Computed values

r2SCAN+U+rVV10 run on Rb2FeI4 [P2_1, #4] finished: average volume per atom = 43.0 Å³/atom
r2SCAN run on ScZr2Cu [Immm, #71] finished: average volume per atom = 20.5 Å³/atom
r2SCAN+U run on Mg2MnF6 [P4_2/mnm, #136] finished: average volume per atom = 11.6 Å³/atom
r2SCAN+rVV10 run on C11H13NO3S [P-1, #2] finished: average volume per atom = 9.1 Å³/atom
r2SCAN run on LaCo2Zn5 [Immm, #71] finished: average volume per atom = 16.6 Å³/atom
r2SCAN+U run on NiIn2GeO6 [R3, #146] finished: average volume per atom = 11.0 Å³/atom
r2SCAN run on CaCuSn2 [Cmcm, #63] finished: average volume per atom = 23.1 Å³/atom
r2SCAN run on RbTmBeS3 [Cmcm, #63] finished: average volume per atom = 24.1 Å³/atom
r2SCAN run on Y2Cu2In [Cmmm, #65] finished: average volume per atom = 21.4 Å³/atom
r2SCAN run on Ca4GeSb [C2/c, #15] finished: average volume per atom = 31.5 Å³/atom
r2SCAN+rVV10 run on GaBi [Fmmm, #69] finished: average volume per atom = 25.7 Å³/atom
r2SCAN+U run on La2NiPtO6 [C2/m] finished: average volume per atom = 12.4 Å³/atom
r2SCAN+rVV10 run on Y6CoBi2 [Imm2, #44] finished: average volume per atom = 27.8 Å³/atom
r2SCAN+rVV10 run on TaPt2Se3 [P2_1/m, #11] finished: average volume per atom = 21.5 Å³/atom
r2SCAN run on FePd6Au [P4/mmm] finished: average volume per atom = 15.0 Å³/atom
r2SCAN run on Ca2Mg3Ni2 [C2/m, #12] finished: average volume per atom = 21.4 Å³/atom
r2SCAN run on Ca2MgZn3In4 [P-4m2, #115] finished: average volume per atom = 23.3 Å³/atom
r2SCAN+U+rVV10 run on Rb2CaCoCl6 [R-3m, #166] finished: average volume per atom = 26.6 Å³/atom
r2SCAN+rVV10 run on PbSCl [C2/m, #12] finished: average volume per atom = 27.7 Å³/atom
r2SCAN run on Sr2PdAuIn4 [Amm2, #38] finished: average volume per atom = 25.2 Å³/atom
r2SCAN run on Tm2Ni2In [Cmmm, #65] finished: average volume per atom = 19.3 Å³/atom
r2SCAN run on YMn6Sn6 [P6/mmm, #191] finished: average volume per atom = 19.7 Å³/atom
r2SCAN run on Nb3V8Al [P3m1, #156] finished: average volume per atom = 14.8 Å³/atom
r2SCAN+rVV10 run on Cs2LiSrCl5 [Cmc2_1, #36] finished: average volume per atom = 32.3 Å³/atom